Simulation summary

## amorphous Si3N4, one He atom, at one cell's bottleneck, in a ring of 4 Si and 4 N atoms, centred 1.85 Å from the nearest atom of the undisturbed glass, closest contact He to N 2.02 Å, at the transition state
r2SCAN+rVV10 results
remark: a learned potential made the glass
Bader charge of He: -0.08 e
largest displacement of an atom of the glass: 0.18 Å
strain energy of the glass: 0.28 eV

## GaAs (gallium monoarsenide) (space group #216), He interstitial at the (111) coherent twin boundary, a rotation twin, charge 0
r2SCAN (VASP) results
Bader charge of He (on the lowest site in the fault): -0.1 e
shortest He-Ga distance (on the lowest site in the fault): 2.612 Å
Bader charge of He (far from the fault): -0.1 e
shortest He-Ga distance (far from the fault): 2.504 Å
relaxation volume (far from the fault): 4.3 Å³